Ca3La4Si4S5 (R-3m), (10-14) surface | r²SCAN | work function Φ 2.41 eV
rutile HfO2, temperature: 300, grain: 20 | r²SCAN | c-axis lattice thermal conductivity at room temperature from the Boltzmann transport equation with r2SCAN 34.42 W m-1 K-1 [measured: HfO2 (phase not stated): thermal conductivity = 1.67 W/(m K) (311 K)]
Cs5GeSb2As (Pnma), temperature: 300 | r²SCAN | c-axis lattice thermal conductivity at room temperature from the Boltzmann transport equation with r2SCAN 0.15 W m-1 K-1
WO3 (I23) | r²SCAN | magnetic moment per atom 0.00 Bohr magnetons per atom
NdAsSe (Pnma) | r²SCAN | density 6.76 g/cm3 | decomposition energy (negative if stable) 27 meV atom⁻¹
GaAgSi2P4 (I-4) | HSE06 | calculated minimum direct band gap 1.88 eV | bandgap calculated with spin–orbit coupling (SOC) 1.83 eV
Ta2Eu3O8(211) slab (I4_1/a) | r²SCAN | work function Φ 2.38 eV
Al4Ba3O9 (P-31c) | r²SCAN | E_form -3.14 eV per atom
TaCaSi4C2N5 (Cmc2_1) | r²SCAN | density 4.91 g/cm3 | decomposition energy (negative if stable) 106 meV atom⁻¹ | cohesive energy 6.24 eV per atom
KBaCuO3 (Pbca) | r2SCAN+U | density 4.41 g/cm3 | decomposition energy (negative if stable) 83 meV atom⁻¹
Pd2Te (Pnma) | r²SCAN | shear modulus of elasticity 17 GPa | Young's modulus 49 GPa
BiCa6O6 (I4/mmm) | r²SCAN | polarization contrast in reflectance at 633 nm 73 points